DFT results

Task: estimate the MS-B86bl result for InHgCsBr6 (P312, No. 149).
Answer: heat of formation -0.93 eV/atom

Q: What does vdW-DF2 give for Ga2Te3 (C2/m, No. 12)?
A: The heat of formation is -0.22 eV/atom.
When Ga2Te3 (F-43m) is measured, the formation enthalpy is -199 kJ/mol (298 K, calorimetry).

Q: What does r2SCAN give for SrPtP (P-6m2)?
A: The heat of formation is -1.25 eV/atom.

Q: What does HSE06 give for ZnNb2 (I4/mmm, No. 139) (remark: doubtful: it includes the strain energy of another functional's geometry)?
A: The heat of formation is 0.06 eV/atom.

Q: What does PBEsol give for GaCuC4N4 (P-43m, No. 215)?
A: The heat of formation is 0.37 eV/atom.

Q: What does HSE06 give for Mo2C (R-3m)?
A: The heat of formation is -0.08 eV/atom.
As measured, Mo2C (phase not stated) has a formation enthalpy of -11 kcal/mol (298 K, combustion calorimetry).

Q: What does MACE-MPA-0 (machine-learned potential) give for LaIr3Cu2 (P6/mmm)?
A: The heat of formation is -0.33 eV/atom.

Task: estimate the HSE06 result for In2CdSiAsP3 (Cm, No. 8).
Answer: heat of formation -0.29 eV/atom

Q: What does optB88-vdW give for ZnCuRhY (F-43m, No. 216) (remark: doubtful: it includes the strain energy of another functional's geometry)?
A: The heat of formation is -0.39 eV/atom.

Q: What does PBEsol give for Al2Ni3Ca (P6/mmm, No. 191)?
A: The heat of formation is -0.47 eV/atom.

Task: estimate the r2SCAN result for Hf4C2SbP (P-6m2).
Answer: heat of formation -1.06 eV/atom

Task: estimate the PET-MAD-S 1.6 (machine-learned potential) result for BeHgSn2As4 (I-42m).
Answer: heat of formation -0.15 eV/atom